Simulation summary

[TASK] V_O + 2 F near the a-HfO2/a-Al2O3 interface, within non-crystalline Al2O3, 0.1 Å from interface no. 1 (remark: one site in one model; a metastable level in HSE06; includes a wider rearrangement of the stack; involves a charge at which the stack's own anions bond to each other; its depth differs with its charge; the same calculation in HSE06 missed its lab check): thermodynamic transition level ε(+2/+1) relative to the valence band maximum of amorphous HfO2 = 0.49 eV
[TASK] an O vacancy with added F near the interface of amorphous HfO2 on amorphous SiO2, 2.7 Å into the amorphous HfO2 from interface 1 (remark: one site in one model; a metastable level in HSE06; the glass itself may hold the carrier; the same calculation in HSE06 missed its lab check): thermodynamic transition level ε(+1/0) relative to the valence band maximum of amorphous HfO2 = 4.38 eV